Compound  Space group  Case  Theory  a-axis lattice constant [Å]  c-axis length [Å]  Density ρ [g/cm³]  Nearest-neighbor distance averaged over all atoms [Å]  Minimum first-shell coordination distance d_min of In [Å]  d_max from In to its first coordination shell [Å]
Y2ScInN4  R3m  biaxial ε∥ = -4.5%, (0001) plane  DFT (PBEsol)  3.201  33.06  6.683  2.285  2.288  2.311